DFT results

Cu3In3Ta2S8 [C2] by r2SCAN shifted to the HSE06 gap -> refractive index at 589 nm at 47° to the c axis 2.75, index of refraction at 41° to the a-axis for a wavelength of 589 nm 2.83, refractive index n along [010] at λ = 589 nm 2.87
Cu₂Mn₂O₇ [Fdd2] by HSE06 hybrid DFT -> max abs(m) in Mn atomic spheres 1.58 μB, max abs(m) in Cu atomic spheres 0.73 μB, max abs(m) in O atomic spheres 0.12 μB